1. CoNiIn₂ (P4/mmm), +1% biaxial strain in the (100) plane: DFT-LDA lattice constant c 6.246 Å, density 10.03 g/cm³, mean distance to the nearest neighbour 2.650 Å, shortest distance from Co to its first shell of neighbours 2.647 Å, longest distance from Co to its first shell of neighbours 2.647 Å, strain normal to the (100) plane -1.440 %
2. wurtzite BeO (P6₃mc), +0.8% biaxial strain in the (10-10) plane: DFT (PBEsol) lattice constant c 4.413 Å, density 2.978 g/cm³, mean distance to the nearest neighbour 1.647 Å, shortest distance from Be to its first shell of neighbours 1.647 Å, longest distance from Be to its first shell of neighbours 1.664 Å, strain normal to the (10-10) plane -0.388 % [lab value: unstrained BeO (P63mc): density 3000 kg/m³ (300 K); unstrained BeO (wurtzite, P63mc): a = 2.7, c = 4.38 Å]
3. ε-Fe2N-type W₂C, +1.2% biaxial strain in the (10-10) plane: DFT (r2SCAN) lattice constant c 4.806 Å, density 16.55 g/cm³, mean distance to the nearest neighbour 2.110 Å, shortest distance from C to its first shell of neighbours 2.102 Å, longest distance from C to its first shell of neighbours 2.142 Å, strain normal to the (10-10) plane -0.991 % [lab value: unstrained W2C (close-packed hexagonal, P63/mmc): density 17.2 g/cm³; unstrained W2C (ε-Fe2N type, P-31m): a = 5.185, c = 4.723 Å (powder, sintered at 1920 K, composition about WC0.43-0.45, neutron diffraction)]
4. KO₃Br (R3m), +2.4% uniaxial strain along [1-100]: DFT (PBE) (remark: doubtful) lattice constant c 8.715 Å [lab value: unstrained KO3Br (R3m): a = 6.014, c = 8.156 Å]
5. laitakarite (Bi4Se3) (R-3m), +2% biaxial strain in the (11-20) plane: PBE+D3(BJ) lattice constant c 40.30 Å, density 8.338 g/cm³, mean distance to the nearest neighbour 2.962 Å, shortest distance from Se to its first shell of neighbours 2.897 Å, longest distance from Se to its first shell of neighbours 3.112 Å, strain normal to the (11-20) plane -1.536 % [lab value: unstrained Bi4Se3 (R-3m): a = 4.27, c = 39.9 Å (single crystal)]
6. PbBi₂SnO₆ (R3), +2% biaxial strain in the (10-10) plane: DFT-LDA lattice constant c 14.96 Å, density 9.117 g/cm³, mean distance to the nearest neighbour 2.153 Å, shortest distance from Sn to its first shell of neighbours 2.053 Å, longest distance from Sn to its first shell of neighbours 2.143 Å, strain normal to the (10-10) plane -2.522 %
7. AuAlSe₂ (P3m1): DFT (PBEsol) (remark: doubtful) lattice constant c 6.695 Å
8. matlockite-type BaFCl (P4/nmm), at 3 GPa: DFT (r2SCAN) (remark: doubtful) lattice constant c 7.101 Å [lab value: BaFCl (PbFCl type, P4/nmm) at ambient pressure: c = 7.225 Å]